Calculated properties

Task: estimate the TASK on r2SCAN geometries result for P-4m2 Si3Ge with 3.8×10²⁰ Sn atoms/cm³ occupying 1.04% of the Si positions (ordered alloy, periodic array of neutral dopants, site beside 2 Si and 2 Ge, at the undoped r2SCAN lattice, site symmetry mm2, no spin-orbit coupling) (remark: not checked against measurements; another form is close in energy, and other methods may prefer it).
Answer: free carriers per dopant in the host bands 0.00

Q: What does r2SCAN give for 4H-SiC (P63mc) with Mg on 6.25% of the Si sites (3.0×10²¹ cm⁻³) (periodic array of neutral dopants, site beside 4 C (quasi-cubic), at the undoped r2SCAN lattice, site symmetry 3m, no spin-orbit coupling) (remark: not checked against measurements; another form is close in energy, and other methods may prefer it; one dopant per cell can't show mixed charge states)?
A: The free carriers per dopant in the host bands is 0.00.